Compound	System	Theory	Remark	+1/-1 CTL referenced to the VBM of amorphous La2O3 [eV]
H_i near the a-La2O3/a-SiO2 interface	2.8 Å into the amorphous La2O3 from interface 1, bonded to 1 La + 1 O at charge +1, bonded to 4 La at charge -1	TASK	one site in one model; not converged with the cell's size; its depth differs with its charge; the same calculation in HSE06 missed its lab check	2.51